{"compound": "Fe6CoNi", "space_group": "P4/mmm", "method": "EAM (force field)", "energy relative to the composition-weighted average of Fe3Co and Fe3Ni in their Fm-3m forms [meV per atom]": 0.106}
{"compound": "Mn2CoZn(110)", "space_group": "P4mm", "system": "4.0 Å thick layer", "method": "MACE-MPA-0 (machine-learned potential)", "surface energy per unit area [J m-2]": 1.63}